Computed values

r2SCAN gives Sr₂AuSn₆ (No. 38) a mean Bader atomic volume of strontium of 20.5 Å^3, a mean Bader atomic volume of gold of 28.4 Å^3 and a mean Bader atomic volume of tin of 32.4 Å^3.
r2SCAN gives enargite-type Cu₃PS₄ a mean Bader atomic volume of copper of 13.3 Å^3, a mean Bader atomic volume of phosphorus of 11.5 Å^3 and a mean Bader atomic volume of sulfur of 21.4 Å^3.
r2SCAN+U predicts that Ruddlesden–Popper SrTb₂Fe₂O₇ has a mean Bader atomic volume of strontium of 16.0 Å^3, a mean Bader atomic volume of terbium of 13.8 Å^3, a mean Bader atomic volume of iron of 7.3 Å^3 and a mean Bader atomic volume of oxygen of 12.8 Å^3.
r2SCAN gives ordered Mg₁.₅Zn₁.₅Ag (No. 47) a mean Bader atomic volume of magnesium of 6.1 Å^3, a mean Bader atomic volume of silver of 26.8 Å^3 and a mean Bader atomic volume of zinc of 20.9 Å^3.
r2SCAN gives Sc₂PtZn₁₆ (No. 160) a mean Bader atomic volume of scandium of 12.8 Å^3, a mean Bader atomic volume of platinum of 21.5 Å^3 and a mean Bader atomic volume of zinc of 14.8 Å^3.
r2SCAN gives SrMg₂Ir₂B (No. 123) a mean Bader atomic volume of strontium of 20.8 Å^3, a mean Bader atomic volume of magnesium of 8.9 Å^3, a mean Bader atomic volume of iridium of 27.8 Å^3 and a mean Bader atomic volume of boron of 9.2 Å^3.
r2SCAN+rVV10 predicts that Sr₂GaBiSb (No. 59) has a mean Bader atomic volume of strontium of 21.6 Å^3, a mean Bader atomic volume of gallium of 25.2 Å^3, a mean Bader atomic volume of bismuth of 46.7 Å^3 and a mean Bader atomic volume of antimony of 52.4 Å^3.
r2SCAN+rVV10 gives SrMg₅Sb₄ (No. 164) a mean Bader atomic volume of strontium of 20.7 Å^3, a mean Bader atomic volume of magnesium of 7.6 Å^3 and a mean Bader atomic volume of antimony of 55.2 Å^3.
r2SCAN gives Cs₂AcIO₆ (No. 166) a mean Bader atomic volume of cesium of 33.5 Å^3, a mean Bader atomic volume of actinium of 22.9 Å^3, a mean Bader atomic volume of iodine of 8.5 Å^3 and a mean Bader atomic volume of oxygen of 16.0 Å^3.
r2SCAN gives Mn₂NiIr (No. 119) a mean Bader atomic volume of manganese of 10.4 Å^3, a mean Bader atomic volume of nickel of 12.0 Å^3 and a mean Bader atomic volume of iridium of 19.0 Å^3.
r2SCAN predicts that TiTaCu₂Si₄ (No. 99) has a mean Bader atomic volume of titanium of 9.8 Å^3, a mean Bader atomic volume of tantalum of 14.2 Å^3, a mean Bader atomic volume of copper of 11.8 Å^3 and a mean Bader atomic volume of silicon of 15.5 Å^3.
r2SCAN+rVV10 predicts that RaSr4Cl10 (R-3m) has a mean Bader atomic volume of radium of 29.5 Å^3, a mean Bader atomic volume of strontium of 18.8 Å^3 and a mean Bader atomic volume of chlorine of 32.2 Å^3.